Simulation summary

AlCl3* dissociation to AlCl2* + Cl* on the (100) face of Al-terminated RuAl carrying 2.5 acetylacetonate per nm² (1.61 nm² cell, acac: acetylacetonate) was studied in harmonic transition-state theory on r2SCAN+rVV10//rev-vdW-DF2 (remark: the same calculation in rev-vdW-DF2 missed its lab check on clean surfaces' barriers; the saddle has no imaginary mode on a rigid slab; any barrier to entering the layer is left out; may be too fast, as any rise to the separated fragments isn't counted), where its log10(reaction probability per collision from the gas) at 300 °C, site blocking by the layer ignored equals 0.0.
the reaction Ru(PhEt)* → Ru(cyclo[C(CHCH3)CHCHCHCHCH])* + H* on Ru(10-11) (PhEt: ethylbenzene) was studied in harmonic transition-state theory on r2SCAN+rVV10//rev-vdW-DF2 (remark: the same calculation in rev-vdW-DF2 missed its lab check on barriers; an adsorbate's ring lies on the surface, and has nearly left its metal), where its base-10 logarithm of the per-site reverse rate constant in s⁻¹ at 300 °C and unit coverages equals -0.6.
the isolated Pd adatom on Ti(0001) at an A step (square microfacet) was studied in transition-state theory on r2SCAN+rVV10 with PBEsol's prefactor (remark: this method missed its lab check on barriers; only a scale, as the barrier is under 3 kT), where its on-terrace surface-diffusion hopping rate per path at 400 °C equals 1.5e+11 s⁻¹.
NH2 adsorbed on Mo(110) precovered with 2.3 (EtCp) per nm² (1.75 nm² cell) was studied in optB88-vdW//rev-vdW-DF2 (remark: the same calculation in rev-vdW-DF2 missed its lab check on clean surfaces; the clean surface's cell may differ in width), where its change in E_ads with respect to the pristine surface (positive = less strongly bound) equals 0.28 eV.
a rearranged form of fluorinated α-Al2O3(1-102), with terminal F and bridging F (1.22 nm² cell) was studied in HSE06//r2SCAN+rVV10, where its E_HOMO of the slab's top half (vs. vacuum level) equals -9.41 eV and its E_CBM − E_vac for the slab's top half equals -1.86 eV.
Within r2SCAN meta-GGA, a defect pair of antisite silicon on the nitrogen sublattice and a magnesium-for-silicon substitution in β-Si3N4 (at the N site with 3 Si neighbors (average distance 1.74 Å), spin moment 0 μB in the -1 charge state and 1 μB in the -2 charge state, with the -1 charge state in a metastable structure) (remark: such values missed their lab check) is found to have a relaxation energy in charge state -1, from the equilibrium geometry of charge state -2 of 1.03 eV, a SHR in charge state -1, from the geometry of charge state -2 of 25, an energy of the effective phonon mode at charge -1, 1D configuration coordinate for the -1/-2 transition of 35 meV, a relaxation energy in charge state -2, from the equilibrium geometry of charge state -1 of 1.46 eV, a SHR in charge state -2, from the geometry of charge state -1 of 39 and an energy of the effective phonon mode at charge -2, 1D configuration coordinate for the -1/-2 transition of 33 meV.
Within HISS, a defect pair of an oxygen-site vacancy and a tungsten-for-hafnium substitution in baddeleyite-type HfO2 (O sublattice position coordinated by 3 Hf atoms, mean separation 2.08 Å, total spin magnetization 2 μB (charge state -2), 1 μB (charge state -3)) (remark: the spin is unsure; the host also self-traps holes; such values missed their lab check) is found to have a vertical emission energy for radiative hole capture at charge state -3 of 4.98 eV.
Within rev-vdW-DF2, the reaction Ni(cyclo[CCHCHCHCH])* → Ni* + cyclo[CCHCHCHCH]* on Ni/Si-terminated NiSi(010) (axes b < a < c) (remark: the saddle has no imaginary mode on a rigid slab) is found to have a Ni-C separation at the saddle point for the dissociating bond of 2.62 Å, a net Bader charge of the adsorbate at the transition state of -1.42 e and a ΔE_ZPE‡ for the forward reaction of -0.03 eV.
Within HSE06 + transition-state theory with r2SCAN prefactors, an O vacancy holding one H in amorphous In-Nb oxide (In:Nb = 5:1) (avg. over sites) (remark: a learned potential made the glass; not checked against measurements) is found to have a log10 k_hop(100 °C) in s⁻¹, minimum-Ea transfer of H from a metal cation to a lattice oxygen giving OH, charge state +1 of -2.8, a log10 k_hop(250 °C) in s⁻¹, minimum-Ea transfer of H from a metal cation to a lattice oxygen giving OH, charge state +1 of 1.8 and a log10 k_hop(400 °C) in s⁻¹, minimum-Ea transfer of H from a metal cation to a lattice oxygen giving OH, charge state +1 of 4.5.
the aqueous conversion of [Y(C3H2O4)(OH)(H2O)4] (pentagonal bipyramidal, singlet, ligand bound by 2 carboxyl O) to [Y(C3H2O4)(OH)(H2O)6] (dodecahedral, singlet, ligand bound by 1 carboxyl O) (balanced by liquid water; ligand, in any protonation state: malonate) was studied in ωB97M-V/SMD//B3LYP-D4 with no outer waters (remark: not checked against measurements), where its standard free energy change ΔG° at 25 °C equals 23.7 kJ/mol.
An oxygen divacancy in zircon-type ZrSiO4 (charge +1, spin 1/2, about C2v symmetry, nucleus: Zr with 7 O at 2.05 to 2.25 Å, 3.7 Å from the atom with the most spin, mean of 2 alike) was studied in PBEsol on HSE06 geometries, where its atomic spin population (Voronoi partitioning) equals 0.109 electrons.
a free-standing (112) slab of tetragonal (P42/nmc) ZrO2 with 8 cation layers (indexing cell 3.6 Å × 3.6 Å × 5.2 Å, H2O uptake of 2 per 37 Å² per side) was studied in r2SCAN+rVV10 (remark: this method missed its lab check; the bare film is only metastable; it may have no barrier to the lower form; only metastable), where its ΔE per adsorbed H2O with respect to the clean film (negative when adsorption is favored) equals -1.942 eV.